{"compound": "transition state for diffusion of S into the N-terminated ε-TaN(10-11) surface", "system": "1.2 sulfur atoms per square nanometre, between its most stable site on the surface and its most stable site 2.15 to 4.3 Å down", "method": "rev-vdW-DF2", "remark": "the saddle leads to a state with a displaced host atom", "height of S above the clean surface's top atoms [Å]": -4.16, "distance from S to the nearest Ta [Å]": 2.28, "distance from S to the nearest N [Å]": 2.42, "Bader charge of S [e]": -0.80}